DFT results

Within PET-OMat-S (machine-learned potential), monoclinic RhCu2Al4 in C2/m, monoclinic is found to have a bulk modulus B of 114 GPa.

Within PET-OMAD-S (machine-learned potential), tetragonal Al2LaSi2 in P4/mmm, tetragonal is found to have a bulk modulus B of 85 GPa.